{"compound": "WLaN3", "space_group": "Amm2, orthorhombic", "method": "DFT (r2SCAN)", "2p orbital population per N atom (occupied states)": 4.0, "band center ε_2p − E_F of occupied N states [eV]": -3.04}
{"compound": "Zn2Au3La", "space_group": "Cmcm, orthorhombic", "method": "DFT (r2SCAN)", "3d orbital population per Zn atom (occupied states)": 10, "band center ε_3d − E_F of occupied Zn states [eV]": -7.61}
{"compound": "CeSrGe2O7", "space_group": "C2, monoclinic", "method": "DFT (r2SCAN)", "5d orbital population per Ce atom (occupied states)": 1.4, "occupied Ce 5d band center relative to the valence band maximum [eV]": -2.35, "4f orbital population per Ce atom (occupied states)": 0.9, "occupied Ce 4f band center relative to the valence band maximum [eV]": -0.93, "4s orbital population per Ge atom (occupied states)": 0.6, "occupied Ge 4s band center relative to the valence band maximum [eV]": -6.37}
{"compound": "UCaRbCl6", "space_group": "P-31c, trigonal", "method": "r2SCAN+U", "4p orbital population per Rb atom (occupied states)": 6.0, "occupied Rb 4p band center relative to the valence band maximum [eV]": -11.33, "6d orbital population per U atom (occupied states)": 1.6, "5f orbital population per U atom (occupied states)": 3.2, "occupied U 5f band center relative to the valence band maximum [eV]": -0.07, "3p orbital population per Cl atom (occupied states)": 5.6}
{"compound": "BaTeO4", "space_group": "I41/a, tetragonal", "method": "DFT (r2SCAN)", "5p orbital population per Ba atom (occupied states)": 5.9, "occupied Ba 5p band center relative to the valence band maximum [eV]": -9.45, "5s orbital population per Te atom (occupied states)": 0.6, "occupied Te 5s band center relative to the valence band maximum [eV]": -7.63, "5p orbital population per Te atom (occupied states)": 1.4, "occupied Te 5p band center relative to the valence band maximum [eV]": -3.73}
{"compound": "ordered Ta0.1Nb0.9", "space_group": "P4/mmm, tetragonal", "method": "DFT (r2SCAN)", "5d orbital population per Ta atom (occupied states)": 3.9, "band center ε_5d − E_F of occupied Ta states [eV]": -1.66, "4d orbital population per Nb atom (occupied states)": 4.2, "band center ε_4d − E_F of occupied Nb states [eV]": -1.64}
{"compound": "PdMnRb2Br6", "space_group": "Fm-3m, cubic", "method": "r2SCAN+U+rVV10", "4p orbital population per Rb atom (occupied states)": 6.0, "occupied Rb 4p band center relative to the valence band maximum [eV]": -9.78, "3d orbital population per Mn atom (occupied states)": 5.2, "occupied Mn 3d band center relative to the valence band maximum [eV]": -3.52, "4d orbital population per Pd atom (occupied states)": 8.8, "occupied Pd 4d band center relative to the valence band maximum [eV]": -2.17}
{"compound": "C8H5ClN2O6", "space_group": "P-1, triclinic", "method": "r2SCAN+rVV10", "2p orbital population per N atom (occupied states)": 1.9, "occupied N 2p band center relative to the valence band maximum [eV]": -7.29, "3p orbital population per Cl atom (occupied states)": 5.0, "occupied Cl 3p band center relative to the valence band maximum [eV]": -2.83}
{"compound": "Bi2CdAm", "space_group": "I4/mmm, tetragonal", "method": "r2SCAN+rVV10", "6d orbital population per Am atom (occupied states)": 2.2, "5f orbital population per Am atom (occupied states)": 6.8, "band center ε_5f − E_F of occupied Am states [eV]": -0.73, "4d orbital population per Cd atom (occupied states)": 10, "band center ε_4d − E_F of occupied Cd states [eV]": -9.58, "6s orbital population per Bi atom (occupied states)": 1.7}
{"compound": "PdCo8", "space_group": "I4/mmm, tetragonal", "method": "DFT (r2SCAN)", "3d orbital population per Co atom (occupied states)": 7.7, "band center ε_3d − E_F of occupied Co states [eV]": -2.87, "4d orbital population per Pd atom (occupied states)": 9.3, "band center ε_4d − E_F of occupied Pd states [eV]": -3.99}
{"compound": "In2Eu5Sb6", "space_group": "Pbam, orthorhombic", "method": "r2SCAN+rVV10", "5d orbital population per Eu atom (occupied states)": 1.5, "4f orbital population per Eu atom (occupied states)": 6.9, "band center ε_4f − E_F of occupied Eu states [eV]": -0.36, "5s orbital population per In atom (occupied states)": 1.1, "band center ε_5s − E_F of occupied In states [eV]": -6.60, "5p orbital population per In atom (occupied states)": 1.9}
{"compound": "K3Tl3RuO8", "space_group": "C2/m", "method": "DFT (r2SCAN)", "4d orbital population per Ru atom (occupied states)": 5.7, "band center ε_4d − E_F of occupied Ru states [eV]": -3.97, "2p orbital population per O atom (occupied states)": 4.9, "band center ε_2p − E_F of occupied O states [eV]": -3.42}
{"compound": "IrYCaGe2", "space_group": "C2/m, monoclinic", "method": "DFT (r2SCAN)", "4p orbital population per Ge atom (occupied states)": 3.2, "band center ε_4p − E_F of occupied Ge states [eV]": -2.75}
{"compound": "Pd9Sc2Sb", "space_group": "P4/mmm, tetragonal", "method": "DFT (r2SCAN)", "3d orbital population per Sc atom (occupied states)": 1.7, "band center ε_3d − E_F of occupied Sc states [eV]": -2.66, "4d orbital population per Pd atom (occupied states)": 9.3, "band center ε_4d − E_F of occupied Pd states [eV]": -2.87, "5s orbital population per Sb atom (occupied states)": 1.6, "band center ε_5s − E_F of occupied Sb states [eV]": -9.90}
{"compound": "Ni9Ge2S2", "space_group": "I-4m2, tetragonal", "method": "DFT (r2SCAN)", "3d orbital population per Ni atom (occupied states)": 8.9, "band center ε_3d − E_F of occupied Ni states [eV]": -2.15, "4s orbital population per Ge atom (occupied states)": 1.5, "band center ε_4s − E_F of occupied Ge states [eV]": -10.10, "4p orbital population per Ge atom (occupied states)": 3.1, "band center ε_4p − E_F of occupied Ge states [eV]": -5.06}
{"compound": "Sn2CuTi6", "space_group": "P-62m, hexagonal", "method": "DFT (r2SCAN)", "5p orbital population per Sn atom (occupied states)": 3.2, "band center ε_5p − E_F of occupied Sn states [eV]": -2.94}
{"compound": "AlPd4Ca2Si3", "space_group": "P-4m2, tetragonal", "method": "DFT (r2SCAN)", "4d orbital population per Pd atom (occupied states)": 9.3, "band center ε_4d − E_F of occupied Pd states [eV]": -4.01, "3p orbital population per Al atom (occupied states)": 2.3, "band center ε_3p − E_F of occupied Al states [eV]": -3.34, "3p orbital population per Si atom (occupied states)": 3.1, "band center ε_3p − E_F of occupied Si states [eV]": -3.30}
{"compound": "ordered Hf2Sn0.5Ge0.5N", "space_group": "P-6m2, hexagonal", "method": "DFT (r2SCAN)", "5d orbital population per Hf atom (occupied states)": 2.8, "band center ε_5d − E_F of occupied Hf states [eV]": -3.52, "5s orbital population per Sn atom (occupied states)": 1.3, "band center ε_5s − E_F of occupied Sn states [eV]": -8.22, "5p orbital population per Sn atom (occupied states)": 2.7, "band center ε_5p − E_F of occupied Sn states [eV]": -3.92}
{"compound": "ordered Sn0.5Si0.5Se2", "space_group": "P-42c, tetragonal", "method": "r2SCAN+rVV10", "5s orbital population per Sn atom (occupied states)": 1.3, "occupied Sn 5s band center relative to the valence band maximum [eV]": -7.90, "5p orbital population per Sn atom (occupied states)": 2.0, "3p orbital population per Si atom (occupied states)": 2.3, "4p orbital population per Se atom (occupied states)": 4.4, "occupied Se 4p band center relative to the valence band maximum [eV]": -2.28}
{"compound": "BaNiIn3", "space_group": "I4mm", "method": "DFT (r2SCAN)", "5p orbital population per Ba atom (occupied states)": 5.9, "band center ε_5p − E_F of occupied Ba states [eV]": -13.50, "3d orbital population per Ni atom (occupied states)": 9.0, "band center ε_3d − E_F of occupied Ni states [eV]": -1.35, "5s orbital population per In atom (occupied states)": 1.3, "band center ε_5s − E_F of occupied In states [eV]": -5.19}
{"compound": "Cu5ZrY4", "space_group": "P4/mmm, tetragonal", "method": "DFT (r2SCAN)", "4d orbital population per Y atom (occupied states)": 2.3, "band center ε_4d − E_F of occupied Y states [eV]": -1.99, "4d orbital population per Zr atom (occupied states)": 3.2, "band center ε_4d − E_F of occupied Zr states [eV]": -2.00, "3d orbital population per Cu atom (occupied states)": 9.7, "band center ε_3d − E_F of occupied Cu states [eV]": -3.22}
{"compound": "AlZn3La", "space_group": "Cmme, orthorhombic", "method": "DFT (r2SCAN)", "5d orbital population per La atom (occupied states)": 2.7, "band center ε_5d − E_F of occupied La states [eV]": -1.85, "4f orbital population per La atom (occupied states)": 0.1, "band center ε_4f − E_F of occupied La states [eV]": -1.44, "3d orbital population per Zn atom (occupied states)": 9.9, "band center ε_3d − E_F of occupied Zn states [eV]": -7.28}
{"compound": "SnTiSb", "space_group": "Fddd, orthorhombic", "method": "DFT (r2SCAN)", "3d orbital population per Ti atom (occupied states)": 3.0, "band center ε_3d − E_F of occupied Ti states [eV]": -1.36, "5s orbital population per Sn atom (occupied states)": 1.5, "band center ε_5s − E_F of occupied Sn states [eV]": -6.94, "5p orbital population per Sn atom (occupied states)": 2.6, "band center ε_5p − E_F of occupied Sn states [eV]": -2.78}
{"compound": "Fr4As2S5", "space_group": "Cm", "method": "r2SCAN+rVV10", "4s orbital population per As atom (occupied states)": 1.7, "occupied As 4s band center relative to the valence band maximum [eV]": -10.47, "4p orbital population per As atom (occupied states)": 2.9, "3p orbital population per S atom (occupied states)": 4.8, "occupied S 3p band center relative to the valence band maximum [eV]": -1.61}
{"compound": "PtMgPr2O6", "space_group": "P21/c, monoclinic", "method": "DFT (r2SCAN)", "5d orbital population per Pr atom (occupied states)": 1.2, "occupied Pr 5d band center relative to the valence band maximum [eV]": -3.45, "5d orbital population per Pt atom (occupied states)": 7.6, "occupied Pt 5d band center relative to the valence band maximum [eV]": -3.76, "2p orbital population per O atom (occupied states)": 5.0, "occupied O 2p band center relative to the valence band maximum [eV]": -3.04}
{"compound": "Rb2PoCl6", "space_group": "Fm-3m, cubic", "method": "r2SCAN+rVV10", "4p orbital population per Rb atom (occupied states)": 6.0, "occupied Rb 4p band center relative to the valence band maximum [eV]": -9.10, "6p orbital population per Po atom (occupied states)": 2.5, "3p orbital population per Cl atom (occupied states)": 5.5, "occupied Cl 3p band center relative to the valence band maximum [eV]": -1.63}
{"compound": "Al2Co2LaB", "space_group": "P4/mmm, tetragonal", "method": "DFT (r2SCAN)", "5d orbital population per La atom (occupied states)": 2.4, "band center ε_5d − E_F of occupied La states [eV]": -2.42, "4f orbital population per La atom (occupied states)": 0.2, "band center ε_4f − E_F of occupied La states [eV]": -1.71, "3d orbital population per Co atom (occupied states)": 7.9, "band center ε_3d − E_F of occupied Co states [eV]": -2.13}
{"compound": "akermanite MgCa2Si2O7", "method": "DFT (r2SCAN)", "3p orbital population per Si atom (occupied states)": 0.9, "occupied Si 3p band center relative to the valence band maximum [eV]": -3.53, "2p orbital population per O atom (occupied states)": 5.3, "occupied O 2p band center relative to the valence band maximum [eV]": -1.99}
{"compound": "CrRu6Al5", "space_group": "Cmmm", "method": "DFT (r2SCAN)", "3d orbital population per Cr atom (occupied states)": 4.9, "band center ε_3d − E_F of occupied Cr states [eV]": -2.83, "4d orbital population per Ru atom (occupied states)": 7.5, "band center ε_4d − E_F of occupied Ru states [eV]": -2.37, "3p orbital population per Al atom (occupied states)": 2.0, "band center ε_3p − E_F of occupied Al states [eV]": -3.74}
{"compound": "TiAg2F7", "space_group": "C2/c, monoclinic", "method": "DFT (r2SCAN)", "4d orbital population per Ag atom (occupied states)": 9.6, "occupied Ag 4d band center relative to the valence band maximum [eV]": -1.50, "3d orbital population per Ti atom (occupied states)": 1.7, "occupied Ti 3d band center relative to the valence band maximum [eV]": -4.70, "2p orbital population per F atom (occupied states)": 5.6, "occupied F 2p band center relative to the valence band maximum [eV]": -3.68}
{"compound": "C5H9N2O8Tb", "space_group": "C2221, orthorhombic", "method": "r2SCAN+rVV10", "2p orbital population per C atom (occupied states)": 2.0, "occupied C 2p band center relative to the valence band maximum [eV]": -5.52, "2p orbital population per O atom (occupied states)": 4.7, "occupied O 2p band center relative to the valence band maximum [eV]": -2.58}
{"compound": "GaCuCoLa2", "space_group": "P21/m, monoclinic", "method": "DFT (r2SCAN)", "3d orbital population per Cu atom (occupied states)": 9.7, "band center ε_3d − E_F of occupied Cu states [eV]": -3.11, "4s orbital population per Ga atom (occupied states)": 1.2, "band center ε_4s − E_F of occupied Ga states [eV]": -6.26, "4p orbital population per Ga atom (occupied states)": 2.3, "band center ε_4p − E_F of occupied Ga states [eV]": -2.10}